Calculated properties

[DD-PBE0 on HSE06 geometries] rutile SnO₂ (P4₂/mnm), Al_Sn–Ga_Sn complex, charge -1, spin 1/2, about Cs symmetry, nucleus: Sn with 6 O at 2.06 to 2.09 Å, 4.75 Å from the atom with the most spin: site spin magnetisation (Voronoi-cell integration) = -0.001 electrons
[r²SCAN on r²SCAN+rVV10 geometries] fluorinated wurtzite ZnO(0001), with 5.6 bridging F per nm², surface F atom (bonded to Si of the adsorbate; 0.7 Å above the adsorbate-free surface's top heavy atom) beside reacted SiMe3Cl (split into C3H9FSi (with F from the slab, with no bond to the surface) and Cl (on Zn)), adsorbate coverage of 0.92 per nm² (remark: the slab has an unscreened polarization field; other products may be lower): ground-state Bader charge of F = -0.87 e, Bader charge on core-ionised F, counting the hole's positive charge = -0.08 e
[RPBE on rescaled r²SCAN geometries] AuAl₂ (Fm-3m), freestanding 3.12 nm (111) film, 27-atomic-layer slab, Al-terminated on both sides, unrelaxed spacing of 0.87 Å to the subsurface Au layer: density of states at the Fermi level = 0.575 states/(eV atom)
[rev-vdW-DF2] cleavage of adsorbed CH₃CH(CH₃)OH to adsorbed CH₃CH(CH₃)O plus adsorbed H on Mo(110) precovered to 1.1 PhMe per nm², cell cross-section 1.75 nm^2 (remark: this method missed its lab check on clean surfaces' barriers; the clean surface's cell may differ in width): ΔETS relative to the clean surface (gas-phase reference for both) = 0.08 eV
[LAK on r²SCAN geometries] a-Ga-Zn-O (cation ratio Ga:Zn = 1:5), O atom (bonded to 4 Zn; 3.03 Å from the defect) at an O vacancy holding one H (charge -1; as H on metal; the missing O was bonded to 4 Zn; nearest metals Zn at 1.9 Å, Zn at 2.0 Å, Zn at 2.1 Å, Zn at 2.2 Å and Zn at 3.4 Å) (remark: such values missed their lab check; a learned potential made the glass; it may ionize in a larger cell; metals trap two of the electrons, and in HSE06 such forms are almost never as stable as charge +1): ¹⁷O C_Q = 1.15 MHz
[HISS] rutile (TiO₂), point defect Pt_Ti, N↑ − N↓ equivalent to 1 μB at q = +1 and 0 μB at q = 0 (remark: depends on the cell's size; the host also self-traps holes; such values missed their lab check): classical (Franck-Condon) emission energy for radiative hole capture at charge 0 = 0.05 eV, optical ionization energy (vertical) for hole detrapping from charge +1 = 2.11 eV
[r²SCAN+rVV10] surface-hydroxylated α-Al₂O₃(1-102) with both non-bridging (4.1 nm⁻²) and bridging (4.1 nm⁻²) OH, loss peak (mostly the bend of OH bonded to three Al) in the infrared difference spectrum (after less before, reacting groups only, field normal to the surface, 20 cm-1 line width) of the step O-H* + HfCl4 → O-HfCl3* + HCl, supercell cross-section 1.2 nm² (remark: not checked against measurements; the product may have lower forms): IR intensity loss per cell (equivalent single line of the same peak height) = 42 km/mol
[r²SCAN+rVV10] adsorbate-free InAs(110), reaction SiH3(NiPr2) → SiH3* + NiPr2* (dissociative adsorption), periodic surface cell, 1.57 nm²: d(Si–As) at the TS (bond formed) = 2.50 Å, d(N–In) at the TS (bond formed) = 2.36 Å, TS bond length of the Si–N bond that is cleaved = 2.08 Å, lower limit of the transition-state imaginary frequency = 52 cm-1
[r²SCAN on HSE06 geometries] zinc-blende BN, C_N–O_N complex, charge +1, spin 1/2, about C1 symmetry, nucleus: O with 4 B at 1.61 to 1.67 Å, part of the defect, 2.58 Å from the atom with the most spin: ¹⁷O quadrupolar coupling constant CQ = 0.94 MHz, site spin magnetisation (Voronoi-cell integration) = 0.001 electrons
[HSE06-D3(BJ)//r²SCAN+rVV10] H/Ge(110), reaction GaCH3(g) + H* → GaH(CH3)* (insertion in a surface bond) at a surface Ge atom, periodic surface cell, 1.36 nm² (remark: not checked against measurements): ΔE_ads before reaction (negative if bound) = -0.53 eV, energy change on going from the separated reactants to the product = -1.57 eV
[r²SCAN+rVV10] amorphous SiO2 with one OH group to six Si (modelled as Si36O75H6), reaction Si-O + HBr → Si-Br + H-O of one molecule with one Si-O bond, at one 1.61 Å bond picked as typical, with the attacked Si bonded to 4 O, and the leaving O to 2 Si at an angle of 156° to the bond (remark: the glass is a bond-switching model): zero-point shift in the energy of the molecular precursor state at the bond (free gas and empty glass as reference) = 0.05 eV, ZPE of the transition state minus that of the free gas and the empty glass = 0.08 eV, ZPE(products) − ZPE(free reactant molecule) − ZPE(empty glass) = 0.13 eV
[LC-ωPBE-D3(BJ)/SMD//B3LYP-D4] cleavage of the Si-C bond of SiF₃-C₆H₅ by water in aqueous solution, with SiF₃-C₆H₅ as a cluster model of a low-k film as made or after a plasma, model with 3 extra explicit waters, reacting associatively in pure water (remark: this method missed its lab check; the change with temperature is unreliable): per-bond log10 TST rate (rate in s⁻¹) in water alone at T = 80 °C = -6.2, per-bond log10 TST rate (rate in s⁻¹) in water alone at T = 160 °C = -4.2
[r²SCAN+rVV10//rev-vdW-DF2] solid Hf(C12H28N2Si2)2 (C12H28N2Si2 has SMILES C[Si](C)(C)[N-]C1CCCCC1[N-][Si](C)(C)C), hypothetical molecular crystal, packing as in the Zr analogue, space group P31, 3 formula units per primitive cell (remark: the same calculation in rev-vdW-DF2 missed its lab check on differences between like compounds): ΔE_sub (static, no vibrations) = 146.0 kJ mol⁻¹, Δ_subH at 298 K (approximated by static Δ_subE − 2RT) = 141.1 kJ mol⁻¹
[r²SCAN+rVV10] wurtzite BeO alloyed with Zn at 8.33% of the cation sites, zero external stress, single Be₄₄Zn₄O₄₈ SQS cell, lowest-lying free (unconstrained) switching path found, 48-f.u. cell (remark: not checked against measurements): ferroelectric switching barrier = 54.2 meV per formula unit
[LAK ΔSCF on r²SCAN geometries] a-Ta₂O₅ between two TiN(001) contacts (5.2 extra O/nm²), added O atom (bonded to 2 Ti at 1.82 to 1.95 Å and 1 Ta at 2.18 Å; 1.8 Å into the amorphous Ta2O5 from the electrode's outer plane) at interstitial O (1.8 Å into the amorphous Ta2O5 from the electrode's outer plane) in a stack (remark: atoms' shifts narrowly missed their lab check; one small model of the interface; includes a wider rearrangement of the stack; the oxide's binding energies are probably too high): O 1s BE (vs. EF, calibrated to one measured line) = 529.84 eV
[DD-r²SCAN] monoclinic HfO₂ (P2₁/c), Ba_Hf–V_O complex, 3-fold Hf-coordinated O site, mean distance 2.08 Å, total magnetic moment 0 μB for q = +2 and 1 μB for q = +1 (remark: one charge is never the lowest (negative U); one vibration describes it poorly; from an extrapolated curve; such values missed their lab check): SHR in charge state +2, from the geometry of charge state +1 = 51
[r²SCAN ΔSCF on r²SCAN+rVV10 geometries] Ru(0001), with a full layer of H in fcc hollows, C atom (in a molecule with no bond to the surface; bonded to 2 H, C and S) of intact adsorbed HexSH, coverage 0.99 per nm² (remark: its lab check passed, but had no case like this): C 1s binding energy (referenced to the Fermi level, calibrated to one measured line) = 285.07 eV
[CCSD(T)//ωB97X-D3(BJ)] gas-phase dissociation ZnEt2(AsH3) → ZnEt(AsH3) + C2H5 (remark: not checked against measurements): bond dissociation energy at 0 K = 2.97 eV
[PBE0-D3(BJ)/SMD//B3LYP-D4 with no outer waters] aqueous conversion of [VO(C2O4)(H2O)3] (distorted octahedral, doublet, ligand bound by 2 carboxyl O) to [VO(C2O4)(H2O)2] (square pyramidal, doublet, ligand bound by 2 carboxyl O), balanced by liquid water; ligand, in any protonation state: oxalate (remark: not checked against measurements): standard free energy change ΔG° at 25 °C = -3.2 kJ mol⁻¹
[r²SCAN+rVV10] a shorted capacitor of polar (Pca21) Hf0.5Zr0.5O2 (001) between N-ended TiN(111) electrodes, 8 cation planes thick, ordered alloy, rock-salt TiN strained to fit the film, abrupt single-domain model, polarization counted from cubic fluorite, with 1/2 O removed for each outermost cation at its top interface, polarized away from the top interface, planes counted from the interface that the polarization points away from (remark: not checked against measurements): average cation charge from Bader analysis in cation layer 1 = 2.60 e, average cation charge from Bader analysis in cation layer 2 = 2.66 e, average cation charge from Bader analysis in cation layer 3 = 2.66 e, average cation charge from Bader analysis in cation layer 4 = 2.66 e, average cation charge from Bader analysis in cation layer 5 = 2.67 e, average cation charge from Bader analysis in cation layer 6 = 2.67 e
[harmonic transition-state theory on RPBE//rev-vdW-DF2] the reaction IrF6* → IrF5* + F* on Ir(211) precovered with 7.3 CO per nm², 1.09 nm² cell (remark: the layer has a lower arrangement that the search missed; the barrier may be too high, as the path starts above the reactants' lowest state; the layer rearranges into a higher form than its reference, and a lower one may exist; any barrier to entering the layer is left out; may be too fast, as any rise to the separated fragments isn't counted): log10 of the reactive sticking coefficient at 300 °C, neglecting site blocking by the layer = -5.9
[HSE06 hybrid DFT] In on Al's site near the interface of amorphous Al2O3 on amorphous In3GaZn2O8, 2.3 Å into the amorphous Al2O3 from interface 1, at a site bonded to 4 O (remark: one site in one model; shallow levels aren't counted): stable charge state across the a-In₃GaZn₂O₈ band gap = 0.00 e
[ωB97M-V/SMD//B3LYP-D4] OH⁻-mediated Si–N bond scission in the SiCN model cluster SiF₃-NHSi(CH₃)₃ in water, extra explicit waters: 3, etchant: 1 M, mechanism: associative (remark: this method missed its lab check): free energy of the pre-reaction complex with respect to the isolated reactants at 25 °C = 28.3 kJ mol⁻¹, Gibbs energy of activation for TS1 measured from the separated reactants (Si-O formation and H transfer, 25 °C) = 31.6 kJ mol⁻¹, ΔG(INT1, adduct) at 25 °C relative to separated reactants = -64.3 kJ mol⁻¹, Gibbs free energy change from the isolated reactants to the second transition state (hydrogen transfer) at 25 °C = -12.0 kJ mol⁻¹, ΔG of the second intermediate vs. separated reactants (adduct, 25 °C) = -20.2 kJ mol⁻¹, relative Gibbs energy of intermediate 3 (adduct, 25 °C, separated reactants = 0) = -39.3 kJ mol⁻¹
[rev-vdW-DF2] surface reaction Si₃H₈_ad → SiH₃SiH₂SiH₂_ad + H_ad on Si-terminated MoSi₂(112) (tetragonal phase) in the presence of 6.5 coadsorbed Br per nm², cell cross-section 1.24 nm^2 (remark: this method missed its lab check on clean surfaces' barriers; the surface itself rearranges; the layer rearranges into a higher form than its reference, and a lower one may exist; the layer has a lower arrangement that the search missed): reverse barrier height, Eb,rev, from products at infinite separation on the surface = 1.15 eV
[DD-PBE0 on HSE06 geometries] beta-Si₃N₄, vanadium at the Si position, -1 charge state, spin-1, near-Cs symmetry: spin population summed over all N atoms = 0.13 electrons, spin population summed over all Si atoms = 0.06 electrons, spin population summed over all V atoms = 1.81 electrons
[HSE06-D3(BJ)//r²SCAN+rVV10] hydrogen-passivated Si₀.₅Ge₀.₅(100)-2×1 surface with a single H bonded to every dimer atom, etch step H2O2(g) → H2O (near the surface, with no covalent bond to it) + O (on a further Ge and a further Si), with the surface's Ge-Si parted (the first reaction of H2O2 near the Ge-Si dimer bond of (*Ge)(*Si)(*SiH)GeH), at a site with one Ge that starts bonded to H at 1.54, Si at 2.40, Si at 2.46 and Ge at 2.44 Å, 1.22 nm² cell (remark: its k-points omit Γ, so the gap may be too wide; one random arrangement of the alloy): calculated Eg of the thin slab before reaction, surface states included = 2.07 eV, HOMO level of the slab before the etch step (E_vac = 0) = -5.26 eV, E_LUMO (slab, before reaction, vs. vacuum) = -3.19 eV, calculated energy gap Eg of the thin slab with its surface states at the transition state = 1.45 eV, calculated post-reaction thin-slab bandgap (products adsorbed, surface states included) = 2.07 eV
[HSE06 hybrid DFT] HfSiO4 (I41/amd), N on O's site next to Ti on Hf's site, charge 0, spin 1/2, about Cs symmetry: spin population summed over all Hf atoms = -0.01 electrons, spin population summed over all N atoms = 0.88 electrons, spin population summed over all O atoms = 0.14 electrons, spin population summed over all Si atoms = 0.01 electrons, spin population summed over all Ti atoms = -0.02 electrons
[HSE06 ΔSCF on r²SCAN+rVV10 geometries] hexagonal La₂O₃(0001) hydroxylated to 10.0 OH groups/nm², C atom (in C4H10Al; bonded to 2 H, C and Al; one of 2 alike) of the adsorbed product of the step O-H* + AlEt3 → O-AlEt2* + C2H6, adsorbate coverage of 0.83 per nm² (remark: its lab check passed, but had no case like this; one of several forms of this termination; the surface is metastable, as it has a lower form; the product may have lower forms; a little less sure, as it converged slowly): C 1s core ionization energy (relative to the vacuum level of the surface with no adsorbate, calibrated using one experimental peak) = 287.46 eV
[r2SCAN meta-GGA] beta-Ga2O3 (C2/m), Ca on Ga's site next to interstitial Li, charge 0, on the Ga site with 6 O at 1.94 to 2.07 Å: O Bader charge (one atom, 0.6 Å from the defect center) = -1.36 e, Ga Bader charge (one atom, 1.9 Å from the defect center) = 1.98 e, Ga Bader charge (one atom, 2.3 Å from the defect center) = 1.89 e, O Bader charge (one atom, 2.4 Å from the defect center) = -1.33 e, O Bader charge (one atom, 2.5 Å from the defect center) = -1.32 e, O Bader charge (one atom, 2.7 Å from the defect center) = -1.33 e
[PBEsol on HSE06 geometries] HfZrO₄ (Pc), point defect Ta_Hf, polar orthorhombic phase, alternating Hf/Zr (001) layers, charge state 0, S = 1/2, approximately C1 symmetry: spin population summed over all Hf atoms = 0.03 electrons, spin population summed over all O atoms = 0.26 electrons, spin population summed over all Ta atoms = 0.55 electrons, spin population summed over all Zr atoms = 0.17 electrons
[r2SCAN meta-GGA] Ti at the Mo(110)/β-Si₃N₄(0001) coincidence interface, 1 solute per 1.05 nm², 15:2 surface unit cell match, twist angle 19.5°, Si₃N₄ strain 3.6% and 1.5% (remark: not checked against measurements; an idealized interface, with no sites tried inside the Si3N4; the fracture surfaces are metastable; the parted face has a broken bond, near which the guest sits; includes a transfer of charge that parted faces wouldn't have): E_seg^FS, solute from a bulk substitutional site in Mo to the Si₃N₄ fracture surface (negative = binding) = -2.66 eV
[RPBE on r²SCAN geometries] Nb_Ti substitutional defect in amorphous Ru₅₀Ti₅₀, mean of the per-site values (remark: not checked against measurements; a learned potential made the glass; only 1 site gave a value; sites were chosen for an easy hop of the host's atom): binding energy to a neighboring Ti vacancy (positive = attractive) = -0.03 eV, migration barrier into a neighboring Ti vacancy = 1.05 eV